Computed values

Crystal	System	Method	Remark	Result
the reaction CH2NH* → CH2* + NH* on Al-terminated Al3Ta(110)	-	harmonic transition-state theory on optB88-vdW//rev-vdW-DF2	the same calculation in rev-vdW-DF2 missed its lab check on barriers	log10 of the forward rate constant in s⁻¹ (200 °C) 5.3; log10 of the forward rate constant in s⁻¹ (300 °C) 6.8; log10 of the forward rate constant in s⁻¹ (400 °C) 7.8; log10 of the backward rate constant in s⁻¹ (300 °C, per site at unit coverages) -3.1; log10 of the reaction probability per collision from the gas (300 °C) 0.0
aqueous cleavage of the Si-As bond of Si(OH)3-AsH2 (a cluster model of arsenic-doped silicon) by water	3 further explicit waters, in pure water, associative path	ωB97M-V/SMD//B3LYP-D4	this method missed its lab check	Gibbs energy barrier at 25 °C (largest rise from the reactants or any minimum reached first) 72.9 kJ/mol; log10 of the Eyring rate per bond in s⁻¹ (25 °C, in pure water) 0.0